Computed values

Crystal & Case & Theory & Remark & Harmonic frequency [cm⁻¹] \\
\hline
α-cristobalite SiO₂(101) surface with 4.9 single silanol groups per nm² & band of the bend of OH bonded to Hf and Si (one mode per cell) at the reacting site before the step O-HfBr3* + NH3 → O-HfBr2(NH2)* + HBr (earlier: HfBr4 binds at O-H and loses Br as HBr), 1.6 nm² surface cell & HSE06-D3(BJ) & such values missed their lab check in r2SCAN+rVV10 & 1132 \\